Relaxed structures from a DFT study of the etch step (*Si)2(*SiF)SiF + F(g) → (*Si)2SiF2 + *SiF• (F• breaking the Si-Si dimer bond; biaxially strained by +2%) on Si(100)-(2×1), with one F on each dimer atom

They can include metastable forms and reference structures, such as a clean host or a free molecule. Learned potentials proposed many of the starting structures, and made any amorphous part.

A slab (F8H16Si56), relaxed in r2SCAN+rVV10 with the first 32 atoms held:
80
Lattice="11.089 0 0 0 11.089 0 0 0 25" pbc="T T F"
H 0.822 0.822 6.004
H 6.364 0.82 6
H 1.951 1.951 6.004
H 7.497 1.952 6
H 3.594 3.594 6.004
H 9.137 3.592 6
H 4.723 4.723 6.004
H 10.269 4.724 6
H 0.82 6.364 6
H 6.366 6.366 6.004
H 1.952 7.497 6
H 7.495 7.495 6.004
H 3.592 9.137 6
H 9.138 9.138 6.004
H 4.724 10.269 6
H 10.267 10.267 6.004
Si 0 0 6.927
Si 5.545 0 6.927
Si 2.772 2.772 6.927
Si 8.317 2.772 6.927
Si 0 5.545 6.927
Si 5.545 5.545 6.927
Si 2.772 8.317 6.927
Si 8.317 8.317 6.927
Si 4.158 1.386 8.286
Si 9.703 1.386 8.286
Si 1.386 4.158 8.286
Si 6.931 4.158 8.286
Si 4.158 6.931 8.286
Si 9.703 6.931 8.286
Si 1.386 9.703 8.286
Si 6.931 9.703 8.286
Si 8.296 0.021 9.621
Si 5.565 2.752 9.62
Si 11.068 2.793 9.621
Si 8.337 5.524 9.62
Si 2.751 5.565 9.621
Si 0.021 8.296 9.621
Si 5.524 8.338 9.62
Si 2.793 11.068 9.621
Si 1.386 1.386 10.88
Si 4.158 4.158 10.88
Si 6.93 6.931 10.88
Si 9.703 9.703 10.88
Si 6.93 1.386 11.034
Si 9.703 4.158 11.034
Si 1.386 6.931 11.034
Si 4.158 9.703 11.034
Si 0 0 12.183
Si 2.772 2.772 12.183
Si 5.544 5.544 12.183
Si 8.316 8.317 12.183
Si 5.544 0 12.411
Si 8.317 2.772 12.411
Si 0 5.544 12.411
Si 2.772 8.317 12.411
Si 9.768 1.321 13.647
Si 4.093 1.451 13.647
Si 1.451 4.093 13.648
Si 6.866 4.224 13.647
Si 4.223 6.866 13.647
Si 9.637 6.996 13.648
Si 6.995 9.638 13.647
Si 1.321 9.768 13.648
Si 2.246 0.526 14.82
Si 0.526 2.246 14.821
Si 5.019 3.298 14.82
Si 3.298 5.018 14.82
Si 7.79 6.07 14.821
Si 6.07 7.791 14.82
Si 10.563 8.843 14.82
Si 8.842 10.563 14.82
F 2.614 0.158 16.336
F 0.158 2.613 16.336
F 5.387 2.93 16.335
F 2.93 5.387 16.335
F 8.158 5.703 16.336
F 5.702 8.159 16.335
F 10.93 8.475 16.336
F 8.474 10.931 16.335

A slab (F9H16Si56), relaxed in r2SCAN+rVV10 with the first 32 atoms held:
81
Lattice="11.089 0 0 0 11.089 0 0 0 25" pbc="T T F"
H 0.822 0.822 6.004
H 6.364 0.82 6
H 1.951 1.951 6.004
H 7.497 1.952 6
H 3.594 3.594 6.004
H 9.137 3.592 6
H 4.723 4.723 6.004
H 10.269 4.724 6
H 0.82 6.364 6
H 6.366 6.366 6.004
H 1.952 7.497 6
H 7.495 7.495 6.004
H 3.592 9.137 6
H 9.138 9.138 6.004
H 4.724 10.269 6
H 10.267 10.267 6.004
Si 0 0 6.927
Si 5.545 0 6.927
Si 2.772 2.772 6.927
Si 8.317 2.772 6.927
Si 0 5.545 6.927
Si 5.545 5.545 6.927
Si 2.772 8.317 6.927
Si 8.317 8.317 6.927
Si 4.158 1.386 8.286
Si 9.703 1.386 8.286
Si 1.386 4.158 8.286
Si 6.931 4.158 8.286
Si 4.158 6.931 8.286
Si 9.703 6.931 8.286
Si 1.386 9.703 8.286
Si 6.931 9.703 8.286
Si 8.301 0.019 9.62
Si 5.553 2.758 9.618
Si 11.069 2.795 9.623
Si 8.342 5.525 9.619
Si 2.751 5.561 9.627
Si 0.026 8.284 9.624
Si 5.523 8.341 9.622
Si 2.791 11.075 9.62
Si 1.391 1.397 10.885
Si 4.148 4.153 10.896
Si 6.937 6.933 10.873
Si 9.71 9.699 10.875
Si 6.923 1.384 11.014
Si 9.703 4.158 11.037
Si 4.155 9.712 11.032
Si 1.383 6.913 11.051
Si 0.001 0.02 12.18
Si 2.766 2.766 12.22
Si 5.549 5.551 12.173
Si 8.324 8.318 12.182
Si 5.554 0.007 12.407
Si 8.297 2.78 12.395
Si 11.081 5.524 12.448
Si 2.763 8.33 12.407
Si 9.684 1.269 13.563
Si 6.86 4.231 13.646
Si 4.242 6.896 13.617
Si 7 9.64 13.636
Si 1.304 9.778 13.644
Si 4.118 1.451 13.665
Si 1.463 4.085 13.702
Si 9.635 7.002 13.66
Si 5.02 3.321 14.842
Si 3.331 5.078 14.814
Si 7.785 6.076 14.825
Si 6.073 7.801 14.818
Si 10.552 8.856 14.832
Si 8.834 10.574 14.825
Si 2.357 0.412 14.882
Si 1.12 2.411 15.387
F 10.819 2.345 16.166
F 5.41 2.959 16.349
F 2.968 5.551 16.298
F 8.154 5.702 16.338
F 5.693 8.173 16.327
F 10.932 8.492 16.344
F 2.89 10.913 16.275
F 8.435 10.948 16.327
F 2.126 2.915 16.537

A slab (F9H16Si56, net moment 1 μB), relaxed in r2SCAN+rVV10 with the first 32 atoms held:
81
Lattice="11.089 0 0 0 11.089 0 0 0 25" pbc="T T F"
H 0.822 0.822 6.004
H 6.364 0.82 6
H 1.951 1.951 6.004
H 7.497 1.952 6
H 3.594 3.594 6.004
H 9.137 3.592 6
H 4.723 4.723 6.004
H 10.269 4.724 6
H 0.82 6.364 6
H 6.366 6.366 6.004
H 1.952 7.497 6
H 7.495 7.495 6.004
H 3.592 9.137 6
H 9.138 9.138 6.004
H 4.724 10.269 6
H 10.267 10.267 6.004
Si 0 0 6.927
Si 5.545 0 6.927
Si 2.772 2.772 6.927
Si 8.317 2.772 6.927
Si 0 5.545 6.927
Si 5.545 5.545 6.927
Si 2.772 8.317 6.927
Si 8.317 8.317 6.927
Si 4.158 1.386 8.286
Si 9.703 1.386 8.286
Si 1.386 4.158 8.286
Si 6.931 4.158 8.286
Si 4.158 6.931 8.286
Si 9.703 6.931 8.286
Si 1.386 9.703 8.286
Si 6.931 9.703 8.286
Si 8.302 0.018 9.618
Si 5.551 2.757 9.614
Si 11.07 2.795 9.621
Si 8.343 5.525 9.619
Si 2.751 5.562 9.626
Si 0.025 8.284 9.625
Si 5.523 8.34 9.621
Si 2.791 11.076 9.62
Si 1.397 1.403 10.885
Si 4.152 4.156 10.893
Si 6.941 6.936 10.872
Si 9.714 9.702 10.878
Si 6.918 1.384 11.007
Si 9.707 4.158 11.037
Si 4.154 9.711 11.031
Si 1.383 6.912 11.053
Si 0.012 0.018 12.176
Si 2.774 2.771 12.219
Si 5.552 5.554 12.169
Si 8.326 8.318 12.183
Si 5.555 0.003 12.401
Si 8.281 2.787 12.377
Si 2.763 8.329 12.406
Si 11.085 5.521 12.452
Si 9.63 1.231 13.525
Si 6.863 4.236 13.644
Si 4.243 6.894 13.615
Si 6.987 9.627 13.64
Si 1.307 9.782 13.647
Si 4.128 1.453 13.657
Si 1.484 4.094 13.71
Si 9.637 7 13.661
Si 5.028 3.322 14.836
Si 3.34 5.082 14.812
Si 7.787 6.078 14.824
Si 6.065 7.794 14.815
Si 10.551 8.856 14.829
Si 8.81 10.552 14.824
Si 2.373 0.414 14.876
Si 1.156 2.424 15.392
F 10.809 2.317 16.076
F 5.415 2.957 16.344
F 2.985 5.55 16.301
F 8.15 5.705 16.338
F 5.689 8.164 16.326
F 10.929 8.499 16.344
F 2.905 10.916 16.271
F 8.444 10.955 16.328
F 2.102 2.92 16.587

A slab (F9H16Si56, net moment 1 μB), relaxed in r2SCAN+rVV10 with the first 32 atoms held:
81
Lattice="11.089 0 0 0 11.089 0 0 0 25" pbc="T T F"
H 0.822 0.822 6.004
H 6.364 0.82 6
H 1.951 1.951 6.004
H 7.497 1.952 6
H 3.594 3.594 6.004
H 9.137 3.592 6
H 4.723 4.723 6.004
H 10.269 4.724 6
H 0.82 6.364 6
H 6.366 6.366 6.004
H 1.952 7.497 6
H 7.495 7.495 6.004
H 3.592 9.137 6
H 9.138 9.138 6.004
H 4.724 10.269 6
H 10.267 10.267 6.004
Si 0 0 6.927
Si 5.545 0 6.927
Si 2.772 2.772 6.927
Si 8.317 2.772 6.927
Si 0 5.545 6.927
Si 5.545 5.545 6.927
Si 2.772 8.317 6.927
Si 8.317 8.317 6.927
Si 4.158 1.386 8.286
Si 9.703 1.386 8.286
Si 1.386 4.158 8.286
Si 6.931 4.158 8.286
Si 4.158 6.931 8.286
Si 9.703 6.931 8.286
Si 1.386 9.703 8.286
Si 6.931 9.703 8.286
Si 8.297 0.021 9.615
Si 5.561 2.747 9.627
Si 11.067 2.796 9.618
Si 8.345 5.52 9.619
Si 2.748 5.567 9.618
Si 0.024 8.289 9.619
Si 5.523 8.336 9.615
Si 2.797 11.073 9.627
Si 1.367 1.392 10.894
Si 4.153 4.177 10.894
Si 6.935 6.932 10.867
Si 9.702 9.698 10.867
Si 6.935 1.384 11.034
Si 9.71 4.153 11.037
Si 1.391 6.923 11.037
Si 4.16 9.699 11.034
Si 2.84 2.704 12.163
Si 5.564 5.551 12.182
Si 8.311 8.323 12.169
Si 11.082 11.069 12.181
Si 8.325 2.766 12.408
Si 0.004 5.54 12.409
Si 2.778 8.308 12.407
Si 5.561 11.072 12.404
Si 9.768 1.304 13.637
Si 6.882 4.223 13.641
Si 4.24 6.865 13.637
Si 9.629 7.004 13.617
Si 7.004 9.63 13.647
Si 1.322 9.751 13.641
Si 4.12 1.425 13.654
Si 1.106 4.437 14.249
Si 2.256 0.512 14.798
Si 5.033 3.288 14.798
Si 7.807 6.071 14.817
Si 6.079 7.784 14.818
Si 10.563 8.827 14.816
Si 8.849 10.554 14.818
Si 0.512 2.193 14.856
Si 3.351 5.031 14.855
F 0.32 5.222 15.449
F 2.623 0.148 16.314
F 5.396 2.922 16.314
F 8.178 5.705 16.328
F 5.705 8.159 16.329
F 10.929 8.455 16.327
F 8.474 10.928 16.329
F 0.122 2.323 16.409
F 3.221 5.422 16.408

A slab (F9H16Si56, net moment 1 μB), relaxed in r2SCAN+rVV10 with the first 32 atoms held:
81
Lattice="11.089 0 0 0 11.089 0 0 0 25" pbc="T T F"
H 0.822 0.822 6.004
H 6.364 0.82 6
H 1.951 1.951 6.004
H 7.497 1.952 6
H 3.594 3.594 6.004
H 9.137 3.592 6
H 4.723 4.723 6.004
H 10.269 4.724 6
H 0.82 6.364 6
H 6.366 6.366 6.004
H 1.952 7.497 6
H 7.495 7.495 6.004
H 3.592 9.137 6
H 9.138 9.138 6.004
H 4.724 10.269 6
H 10.267 10.267 6.004
Si 0 0 6.927
Si 5.545 0 6.927
Si 2.772 2.772 6.927
Si 8.317 2.772 6.927
Si 0 5.545 6.927
Si 5.545 5.545 6.927
Si 2.772 8.317 6.927
Si 8.317 8.317 6.927
Si 4.158 1.386 8.286
Si 9.703 1.386 8.286
Si 1.386 4.158 8.286
Si 6.931 4.158 8.286
Si 4.158 6.931 8.286
Si 9.703 6.931 8.286
Si 1.386 9.703 8.286
Si 6.931 9.703 8.286
Si 8.296 0.021 9.622
Si 5.566 2.751 9.624
Si 11.08 2.788 9.618
Si 8.328 5.527 9.617
Si 2.751 5.565 9.623
Si 0.019 8.298 9.622
Si 5.529 8.326 9.618
Si 2.79 11.078 9.617
Si 1.401 1.397 10.903
Si 4.158 4.159 10.886
Si 6.919 6.916 10.902
Si 9.702 9.704 10.883
Si 6.931 1.386 11.039
Si 9.7 4.154 11.004
Si 1.386 6.931 11.035
Si 4.162 9.705 11.004
Si 0 0.007 12.186
Si 2.791 2.793 12.22
Si 5.523 5.525 12.22
Si 8.31 8.317 12.186
Si 8.336 2.779 12.395
Si 11.061 5.542 12.384
Si 2.775 8.344 12.385
Si 5.537 11.07 12.395
Si 1.404 4.094 13.639
Si 4.223 6.913 13.639
Si 9.636 6.995 13.64
Si 1.322 9.769 13.64
Si 9.764 1.318 13.655
Si 4.088 1.419 13.652
Si 6.898 4.229 13.651
Si 6.998 9.642 13.655
Si 2.239 0.513 14.836
Si 0.517 2.238 14.834
Si 3.05 5.267 14.824
Si 7.805 6.077 14.836
Si 6.08 7.8 14.834
Si 10.571 8.834 14.806
Si 8.853 10.552 14.83
Si 5.621 2.696 14.924
F 6.702 1.615 15.419
F 2.609 0.144 16.35
F 0.157 2.614 16.348
F 5.021 3.297 16.271
F 8.174 5.707 16.349
F 2.561 5.755 16.265
F 5.703 8.159 16.349
F 10.945 8.461 16.319
F 8.554 10.851 16.372

A slab (F9H16Si56, net moment 1 μB), relaxed in r2SCAN+rVV10 with the first 32 atoms held:
81
Lattice="11.089 0 0 0 11.089 0 0 0 25" pbc="T T F"
H 0.822 0.822 6.004
H 6.364 0.82 6
H 1.951 1.951 6.004
H 7.497 1.952 6
H 3.594 3.594 6.004
H 9.137 3.592 6
H 4.723 4.723 6.004
H 10.269 4.724 6
H 0.82 6.364 6
H 6.366 6.366 6.004
H 1.952 7.497 6
H 7.495 7.495 6.004
H 3.592 9.137 6
H 9.138 9.138 6.004
H 4.724 10.269 6
H 10.267 10.267 6.004
Si 0 0 6.927
Si 5.544 0 6.927
Si 2.772 2.772 6.927
Si 8.317 2.772 6.927
Si 0 5.544 6.927
Si 5.544 5.544 6.927
Si 2.772 8.317 6.927
Si 8.317 8.317 6.927
Si 4.158 1.386 8.286
Si 9.703 1.386 8.286
Si 1.386 4.158 8.286
Si 6.931 4.158 8.286
Si 4.158 6.931 8.286
Si 9.703 6.931 8.286
Si 1.386 9.703 8.286
Si 6.931 9.703 8.286
Si 8.297 0.02 9.622
Si 5.565 2.751 9.622
Si 11.08 2.789 9.618
Si 8.326 5.529 9.619
Si 2.749 5.567 9.622
Si 0.02 8.297 9.622
Si 5.527 8.326 9.617
Si 2.788 11.08 9.619
Si 1.399 1.402 10.906
Si 4.157 4.159 10.882
Si 6.914 6.917 10.906
Si 9.703 9.703 10.884
Si 6.931 1.386 11.035
Si 9.707 4.162 11.001
Si 1.385 6.932 11.038
Si 4.155 9.699 11.001
Si 0.006 0.002 12.187
Si 2.796 2.798 12.221
Si 5.519 5.521 12.221
Si 8.315 8.311 12.187
Si 8.344 2.778 12.382
Si 11.068 5.539 12.393
Si 2.778 8.338 12.393
Si 5.539 11.061 12.382
Si 9.767 1.324 13.64
Si 4.097 1.407 13.634
Si 1.416 4.091 13.65
Si 6.909 4.22 13.634
Si 4.226 6.901 13.65
Si 6.993 9.638 13.64
Si 9.642 7 13.654
Si 1.317 9.764 13.654
Si 2.241 0.518 14.828
Si 0.513 2.238 14.834
Si 7.799 6.076 14.828
Si 6.078 7.803 14.834
Si 10.55 8.856 14.828
Si 8.832 10.574 14.807
Si 5.341 2.976 14.858
Si 2.683 5.634 14.922
F 1.601 6.716 15.408
F 6.01 2.307 16.151
F 2.618 0.162 16.344
F 0.148 2.609 16.348
F 3.28 5.036 16.269
F 8.156 5.699 16.344
F 5.708 8.169 16.348
F 8.466 10.94 16.323
F 10.848 8.558 16.371

A slab (F9H16Si56), relaxed in r2SCAN+rVV10 with the first 32 atoms held:
81
Lattice="11.089 0 0 0 11.089 0 0 0 25" pbc="T T F"
H 0.822 0.822 6.004
H 6.364 0.82 6
H 1.951 1.951 6.004
H 7.497 1.952 6
H 3.594 3.594 6.004
H 9.137 3.592 6
H 4.723 4.723 6.004
H 10.269 4.724 6
H 0.82 6.364 6
H 6.366 6.366 6.004
H 1.952 7.497 6
H 7.495 7.495 6.004
H 3.592 9.137 6
H 9.138 9.138 6.004
H 4.724 10.269 6
H 10.267 10.267 6.004
Si 0 0 6.927
Si 5.545 0 6.927
Si 2.772 2.772 6.927
Si 8.317 2.772 6.927
Si 0 5.545 6.927
Si 5.545 5.545 6.927
Si 2.772 8.317 6.927
Si 8.317 8.317 6.927
Si 4.158 1.386 8.286
Si 9.703 1.386 8.286
Si 1.386 4.158 8.286
Si 6.931 4.158 8.286
Si 4.158 6.931 8.286
Si 9.703 6.931 8.286
Si 1.386 9.703 8.286
Si 6.931 9.703 8.286
Si 8.301 0.016 9.619
Si 5.566 2.751 9.616
Si 11.078 2.788 9.616
Si 8.327 5.529 9.616
Si 2.751 5.566 9.615
Si 0.016 8.301 9.619
Si 5.529 8.327 9.616
Si 2.788 11.078 9.616
Si 1.393 1.393 10.898
Si 4.159 4.159 10.872
Si 6.924 6.924 10.898
Si 9.703 9.703 10.889
Si 6.931 1.385 11.024
Si 9.703 4.158 11.004
Si 1.385 6.931 11.024
Si 4.158 9.703 11.004
Si 0.003 0.002 12.17
Si 2.786 2.786 12.17
Si 5.531 5.53 12.17
Si 8.314 8.314 12.17
Si 8.338 2.763 12.375
Si 11.067 5.553 12.375
Si 2.764 8.338 12.376
Si 5.553 11.067 12.376
Si 9.768 1.31 13.631
Si 4.054 1.386 13.601
Si 1.385 4.053 13.6
Si 6.93 4.262 13.601
Si 4.263 6.93 13.601
Si 9.637 7.005 13.631
Si 7.006 9.636 13.631
Si 1.31 9.768 13.632
Si 5.363 2.953 14.736
Si 2.951 5.364 14.735
Si 2.217 0.509 14.805
Si 0.508 2.217 14.805
Si 7.807 6.098 14.805
Si 6.099 7.807 14.805
Si 10.559 8.845 14.789
Si 8.846 10.559 14.789
F 4.158 4.157 15.325
F 5.846 2.471 16.165
F 2.471 5.845 16.164
F 2.63 0.148 16.312
F 0.148 2.63 16.312
F 8.169 5.686 16.312
F 5.687 8.168 16.312
F 10.938 8.467 16.302
F 8.467 10.939 16.301
